Simulation summary

Cd1 Mg1 S4 Zn2 [P3m1, trigonal], +2% biaxial strain in the (0001) plane, other dimensions held / HSE06 / calculated band gap: 2.57 eV